First-principles data

optB88-vdW//r2SCAN+rVV10 run on AlN(0001), with NH2 on three in four of the top Al atoms and NH3 on the rest, HfCl4 adsorbed, 1.00 nm² cell (remark: not checked against measurements; the polar slab has an unscreened field) finished: molecular adsorption energy (negative if bound) = -1.54 eV
r2SCAN+rVV10 run on HfBr₄ adsorbed on non-crystalline SiO₂ after drying, with strained, exposed Si atoms and 1.4 free OH per square nanometre, intact molecule, surface coverage 0.69 nm^-2 (remark: this method missed its lab check; one small patch, and a learned potential made the glass; the surface is metastable, as it has a lower form; at best metastable, as a reacted form is lower in r2SCAN+rVV10) finished: adsorption energy (negative if bound) = -1.20 eV
LDA run on layered hexagonal (held flat) ZnO with Mg on 66.7% of the cation sites, clamped to the wurtzite phase's (0001) plane at 0% biaxial strain, one quasi-random Mg32Zn16O48 cell (remark: not checked against measurements) finished: lattice constant a = 3.229 Å, lattice constant c = 4.453 Å
HSE06 on r2SCAN geometries run on amorphous InGaZnO₄, Zn atom (bonded to 5 O; to 4 O without the defect; 2.60 Å from the defect) at an O vacancy holding one H (charge +1; as H on metal; the missing O was bonded to 1 In, 1 Ga and 2 Zn; nearest metals Ga at 1.9 Å, In at 2.3 Å, Zn at 2.6 Å, Zn at 3.1 Å and In at 3.6 Å) (remark: such values missed their lab check; a learned potential made the glass; includes a lasting rearrangement of the glass; the sign means little, as η is near 1) finished: quadrupole coupling C_Q of ⁶⁷Zn = -30.9 MHz